Computed values

α-ZrI2 by r2SCAN + spin-orbit coupling (remark: The undoped crystal's own electrons and holes change the coefficient by 10 μV/K or more up to 10¹⁸ per cm³ at 300 K, up to 10²⁰ at 600 K and up to 10²⁰ at 900 K, and the second set's often at heavier doping and lower temperature too. Those values, of which some even have their sign reversed, hang on the gap, and on giving electrons and holes the same relaxation time. r2SCAN usually makes a gap too narrow. HSE06 gives these bands a gap of 0.64 eV) → intrinsic electron or hole concentration at 300 K 3.2e+17 cm^-3, intrinsic electron or hole concentration at 600 K 1.5e+19 cm^-3, intrinsic electron or hole concentration at 900 K 7.2e+19 cm^-3
Cu4In3AlSe8 in P1, No. 1 by HSE06 + spin-orbit coupling → intrinsic electron or hole concentration at 600 K 9e+14 cm^-3, intrinsic electron or hole concentration at 900 K 5.1e+16 cm^-3
IrAsSe in Pca21, No. 29 by r2SCAN + spin-orbit coupling → intrinsic electron or hole concentration at 900 K 3.6e+16 cm^-3
La2Cu2O2SeS in P4mm by r2SCAN + spin-orbit coupling → intrinsic electron or hole concentration at 900 K 1.4e+15 cm^-3
AlTe in P63/mmc, No. 194 by HSE06 + spin-orbit coupling → intrinsic electron or hole concentration at 900 K 1.8e+16 cm^-3
Sc2Rh5GaB2 in P4/mbm, No. 127 by r2SCAN + spin-orbit coupling (remark: The undoped crystal's own electrons and holes change the coefficient by 10 μV/K or more up to 10²¹ per cm³ at 300 K, up to 10²¹ at 600 K and up to 10²¹ at 900 K, and the second set's often at heavier doping and lower temperature too. Those values hang on the overlap, and on giving electrons and holes the same relaxation time. r2SCAN can close a real gap. HSE06 gives these bands no gap) → intrinsic electron or hole concentration at 300 K 1.4e+21 cm^-3, intrinsic electron or hole concentration at 600 K 1.5e+21 cm^-3, intrinsic electron or hole concentration at 900 K 1.7e+21 cm^-3
Ag4TeO5 in I4/m, No. 87 by r2SCAN + spin-orbit coupling (remark: The undoped crystal's own electrons and holes change the coefficient by 10 μV/K or more up to 10¹⁹ per cm³ at 300 K, up to 10²¹ at 600 K and up to 10²¹ at 900 K, and the second set's often at heavier doping and lower temperature too. Those values, of which some even have their sign reversed, hang on the gap, and on giving electrons and holes the same relaxation time. r2SCAN usually makes a gap too narrow. HSE06 gives these bands a gap of 0.86 eV) → intrinsic electron or hole concentration at 300 K 3.3e+18 cm^-3, intrinsic electron or hole concentration at 600 K 3.6e+19 cm^-3, intrinsic electron or hole concentration at 900 K 1.1e+20 cm^-3
Cu2B2SeS3 in C2 by r2SCAN + spin-orbit coupling → intrinsic electron or hole concentration at 900 K 1.2e+15 cm^-3
2H-MoSeS in P63mc by HSE06 + spin-orbit coupling → intrinsic electron or hole concentration at 900 K 3.7e+16 cm^-3
Heusler Ru2VGa by r2SCAN + spin-orbit coupling (remark: The undoped crystal's own electrons and holes change the coefficient by 10 μV/K or more up to 10²¹ per cm³ at 300 K, up to 10²¹ at 600 K and up to 10²¹ at 900 K, and the second set's often at heavier doping and lower temperature too. Those values hang on the overlap, and on giving electrons and holes the same relaxation time. HSE06 gives these bands no gap) → intrinsic electron or hole concentration at 300 K 9.2e+20 cm^-3, intrinsic electron or hole concentration at 600 K 9.7e+20 cm^-3, intrinsic electron or hole concentration at 900 K 1.1e+21 cm^-3
NdRh3C in Pm-3m, No. 221 by r2SCAN + spin-orbit coupling (remark: The undoped crystal's own electrons and holes change the coefficient by 10 μV/K or more up to 10²¹ per cm³ at 300 K, up to 10²¹ at 600 K and up to 10²¹ at 900 K, and the second set's often at heavier doping and lower temperature too. Those values, of which some even have their sign reversed, hang on the overlap, and on giving electrons and holes the same relaxation time. r2SCAN can close a real gap. In the DFT code and without spin-orbit coupling, HSE06 gives these bands no gap) → intrinsic electron or hole concentration at 300 K 1.3e+21 cm^-3, intrinsic electron or hole concentration at 600 K 1.3e+21 cm^-3, intrinsic electron or hole concentration at 900 K 1.4e+21 cm^-3
AuCl in I41/amd, No. 141 by r2SCAN + spin-orbit coupling → intrinsic electron or hole concentration at 900 K 3.8e+15 cm^-3